With r2SCAN, we obtain for S interstitial at the asymmetric 70° (10 -6 -4 1)/(8 -6 -2 -9) grain boundary in hcp Ru (site ranked 55 of 76 by stability with a machine-learned interatomic potential (1 = most stable), 0.99 solute atoms/nm²) (remark: not checked against measurements) a segregation energy, E_seg = E(segregated) − E(most stable site in bulk Ru) of -1.11 eV.